DFT results

orthorhombic SnGeSi2O8 (space group #47) was studied in rigid-ion Morse (force field) (remark: doubtful: the cell and its end members may not have kept one structure), where its GeSiO4–SnSiO4 mixing energy (Pmmm endmembers as reference) equals 1.122 meV atom⁻¹.